Task: estimate the SevenNet-l3i5 (machine-learned potential) result for a neutral Cr vacancy defect (Vac_Cr) in chromium phosphorus tetrasulfide (CrPS₄) (C2/m) (vs. pure elements, 36 atoms/cell) (remark: doubtful: it includes the strain energy of another functional's geometry).
Answer: formation energy 3.28 eV

Task: estimate the HSE06 result for an atomically thin sheet of ordered GeS₀.₂₅Se₀.₇₅.
Answer: electron affinity χ 3.02 eV

Task: estimate the PBEsol result for ordered PbSi₁.₅Ge₂.₅ (Imm2).
Answer: V/N 24.7 Å³ per atom

Task: estimate the PBEsol result for Ga-site Si (Si_Ga) in InGaAlN₃ (P3m1) (on 1 of 4 sublattice sites).
Answer: lattice parameter a 3.246 Å, unit-cell parameter c 8.084 Å, mean distance between the dopant and its 4 nearest neighbours 1.811 Å and change in cell volume per atom -0.753 %

Q: What does r2SCAN give for the (100) facet of CoPdGe (P4/nmm) (film thickness 7.1 Å)?
A: The D(E) averaged from about 0.2 eV below to about 0.2 eV above E_F is 0.549 states/eV per atom, the spin polarization ratio near the Fermi energy is -19.34 % and the largest on-site spin moment is 1.749 μ_B.

Task: estimate the PBE result for PdPtCd₄Mg₂ (Pmm2).
Answer: theoretical VBM–CBM gap 0.00 eV

Q: What does PW91 give for the (001) facet of IrCoSi₂ (P2₁) (film thickness 9.2 Å)?
A: The work function φ is 4.69 eV.

Q: What does PBEsol give for a neutral Sn vacancy defect (Vac_Sn) in Si₃Ge₂Sn (P3m1) ((0001) biaxial strain ε = +1% (indexed on the ordered crystal's axes), 24 atoms per cell)?
A: The theoretical HOMO-LUMO energy gap ΔE_HL is 0.000 eV.

Task: estimate the PBE result for the (112̄0) facet of ordered In₀.₅Ga₀.₅Sb (P3m1) (film thickness 6.8 Å).
Answer: specific surface energy 0.34 J m-2

Q: What does PBE give for the (101̄0) facet of wurtzite indium(III) antimonide (film thickness 15.9 Å) (remark: doubtful: it includes the strain energy of another functional's geometry)?
A: The specific surface energy is 0.34 J m-2.

Q: What does r2SCAN give for the (11-20) surface of SnSi5 (P3m1) (8.0 Å film, hydrogen-capped)?
A: The surface energy referenced to the bulk and molecular H₂ is 0.070 J m-2.

Q: What does RPBE give for the (110) surface of RbBr (Pm-3m) (11.2 Å film) (remark: doubtful: it includes the strain energy of another functional's geometry)?
A: The specific surface energy is 0.02 J m-2.